DFT results

| compound | symmetry | method | remark | energy relative to the composition-weighted average of Ca$_{2}$RuZn$_{3}$ and Cd$_{2}$RuZn$_{3}$ in their R-3m forms [meV atom⁻¹] |
|---|---|---|---|---|
| Zn₃RuCdCa | R3m | WC | doubtful: it includes the strain energy of another functional's geometry | -74.22 |